Simulation summary

| Crystal | Case | Theory | Remark | Core-level Ga 2p binding-energy shift (relative to its element's mean in the defect-free film) [eV] |
|---|---|---|---|---|
| amorphous In-Ga-Zn oxide (In:Ga:Zn = 2:1:3) | Ga atom (neighbours O at 1.81, 1.85, 1.87 and 1.88 Å; nearest metal Zn at 2.88 Å), defect-free, quenched sample 4 | r2SCAN ΔSCF | not checked against measurements; a learned potential made the glass | -0.22 |
| amorphous GaZnO_x (Ga/Zn = 2/1) | Ga atom (neighbours O at 1.83, 1.83, 1.85 and 1.89 Å; nearest metal Ga at 2.85 Å; 3.35 Å from the defect) at interstitial H (charge +1; as a hydroxyl; nearest metals Zn at 2.4 Å, Ga at 2.5 Å, Ga at 2.8 Å, Ga at 2.8 Å and Ga at 2.9 Å) | HSE06 ΔSCF on r2SCAN geometries | not checked against measurements; a learned potential made the glass; includes a lasting rearrangement of the glass; without the cell's charged background, about 0.2 eV higher per unit of positive charge | 0.30 |